{"compound": "Na2Cr6O13", "space_group": "C2/m", "method": "r2SCAN", "total magnetic moment per atom [μB/atom]": 0.57}
{"compound": "Mn5FeSn2", "space_group": "Amm2", "method": "PET-OMat-S (machine-learned potential)", "GH [GPa]": 81.29, "E_VRH [GPa]": 210.8}
{"compound": "MgSnN2", "space_group": "P3m1", "method": "PBE+D3(BJ)", "remark": "doubtful", "second-order elastic constant C44 [GPa]": 42.61, "Poisson's ratio (Voigt–Reuss–Hill average)": 0.299, "vL (polycrystal) [km/s]": 6.070, "vt (polycrystal) [km/s]": 3.251, "Debye temperature (elastic) [K]": 443.6}
{"compound": "titanium(IV) oxide", "space_group": "P21/c", "system": "at the lattice parameters of HfO2", "measured": "unstrained TiO2 (anatase, I41/amd): smallest direct gap = 3.5 eV", "method": "rVV10", "theoretical smallest valence-to-conduction band gap at the same k-point [eV]": 2.608}
{"compound": "RuCoNi", "space_group": "Cm", "method": "SevenNet-0 (machine-learned potential)", "volume per atom [Å³/atom]": 12.0}
{"compound": "ordered Ge0.5Si0.5O2", "space_group": "P2", "method": "AM05", "remark": "doubtful", "hole effective mass (harmonic mean over directions) [mₑ]": 4.870}
{"compound": "TaCo6Ge6", "space_group": "P6/mmm", "method": "PBEsol", "DOS within ~0.4 eV of EF [states/eV per atom]": 0.737}
{"compound": "NiCoO2", "space_group": "R-3m", "method": "PET-OMat-S (machine-learned potential)", "volume per atom [Å³/atom]": 10.0}
{"compound": "LaCrAl4", "space_group": "Pmma", "method": "PBE", "formation energy per atom [eV per atom]": -0.26}
{"compound": "orthorhombic zinc tin nitride", "space_group": "Pna21", "method": "r2SCAN", "ΔE (vs. Ima2 phase) [meV per atom]": -443.7}
{"compound": "copper indium oxide", "space_group": "R3m", "method": "PBE", "DOS within ~0.2 eV of EF [states/eV per atom]": 0.402, "average vF [10⁵ m/s]": 1.845}
{"compound": "OsSbS", "space_group": "P21/c", "system": "+1.5% uniaxial strain along [100]", "method": "PBEsol", "longest center-to-vertex distance in the Os coordination polyhedron [Å]": 2.812, "mean lateral strain ε_lat [%]": -0.335}